## P42/mnm SnO2 with [H_O] = 1.7×10²¹ cm⁻³ (3.12% of O sites), periodic dopants in charge state q = 0, undoped lattice parameters from r2SCAN, w/o SOC
LAK on r2SCAN geometries results
remark: not checked against measurements
shift of the valence band edge on doping (aligned at the host's cores): -0.076 eV
spectral weight kept by the valence band edge: 93 %
share of the valence band edge on H: 0.0 %
shift of the conduction band edge on doping (aligned at the host's cores): 0.305 eV
spectral weight kept by the conduction band edge: 92 %
share of the conduction band edge on H: 2.9 %

## bare rutile TiO2(110), reaction Hf(NMe2)4 → Hf(NMe2)3* + NMe2* (dissociative adsorption), lateral cell area of 1.15 nm²
r2SCAN+rVV10 results
remark: not checked against measurements; sensitive to the slab's thickness
reaction energy (from the separated reactants to the product): -3.11 eV
reaction energy (from the separated reactants to the product, at the best site found): -4.23 eV

## α-Al2O3 (R-3c), Ir on Al's site, neutral, 1e20 defects/cm³, averaged over directions
PBEsol (partly with r2SCAN force constants) + T-matrix and Boltzmann transport results
remark: the same calculation in r2SCAN missed its lab check
lattice thermal conductivity at 200 K: 36.0 W/(m K)
lattice thermal conductivity at 400 K: 18.5 W/(m K)
lattice thermal conductivity at 600 K: 13.0 W/(m K)

## bare (0001)-oriented ruthenium surface, surface Ru atom (bonded to H and 9 Ru, and to C of the adsorbate; level with the adsorbate-free surface's top heavy atom) beside intact adsorbed MeCHO, surface coverage 0.99 nm⁻²
PBEsol ΔSCF on r2SCAN+rVV10 geometries results
remark: at best metastable, as a reacted form is lower
core-level Ru 3d5/2 binding energy (from the Fermi level, calibrated to one measured line): 279.81 eV
core-level Ru 3d5/2 binding-energy shift (relative to the substrate's own line): -0.18 eV

## otherwise H-covered Si(110), loss peak (mostly the Si-H stretch of SiH bonded to three Si; the higher in wavenumber of 2 such) in the infrared difference spectrum (after less before, reacting groups only, field normal to the surface, 20 cm-1 line width) of the step SiH2CH3* → SiH* + CH4(g) (at two bonded surface atoms (Si-SiH2CH3 and Si-H)), 1.3 nm² cell
r2SCAN+rVV10 results
remark: the product may have lower forms
harmonic wavenumber: 2171 cm-1

## bare (110)-oriented molybdenum surface, N atom (bonded to 2 C, and to Mo of the surface) of intact adsorbed pyridine, surface coverage 0.89 nm⁻²
r2SCAN on r2SCAN+rVV10 geometries results
Bader charge of N (ground state): -1.25 e
Bader charge of N (with the core hole, counting its charge): -1.22 e
adsorbate's gain of Bader electrons with the core hole (which overstates the charge transfer): 0.85

## 2H-WS2 (P63/mmc), Ca on W's site
HSE results
emission width at 300 K (hole capture at charge -2): 0.18 eV

## gas-phase dissociative ionization e⁻ + BCl(OMe) → B(OMe)⁺ + Cl + 2 e⁻
CCSD(T)//ωB97X-D3(BJ) results
remark: not checked against measurements
thermochemical threshold energy at 0 K: 12.07 eV

## β-ZrF4(100) with one added ZrF4 unit, reaction Zr(hfac)* + F* + Hhfac(g) → Zr(hfac)2* + HF(g) at the added Zr atom (originally bonded to 6 F), 1.54 nm² cell
HSE06-D3(BJ)//r2SCAN+rVV10 results
remark: not checked against measurements
reaction energy of the ligand's uptake: -0.32 eV

## amorphous In-Zn oxide (In:Zn = 1:3), O atom (bonded to 1 In and 3 Zn; 3.90 Å from the defect) at interstitial H (charge -1; as H on metal; nearest metals Zn at 1.7 Å, In at 1.9 Å, Zn at 2.6 Å, Zn at 2.8 Å and Zn at 3.2 Å)
HSE06 on r2SCAN geometries results
remark: such values missed their lab check; a learned potential made the glass; usually not the lowest form at this charge
quadrupole coupling C_Q of ¹⁷O: 1.70 MHz

## wurtzite cadmium selenide (P6_3mc), point defect Si_i
r2SCAN+rVV10 with HSE06 band edges results
remark: a lower state may be missing; the guest may have taken a host atom's site; a further charge may be stable
highest stable charge: 4 e

## bare Au(111), ordered monolayer of the thiol C4H10S (R-SH → RS* + ½ H2, R = butyl), 4.58 molecules per nm², 1 per cell
r2SCAN+rVV10 on rev-vdW-DF2 geometries results
remark: not checked against measurements; without the herringbone reconstruction
work function of the uncoated surface: 5.25 eV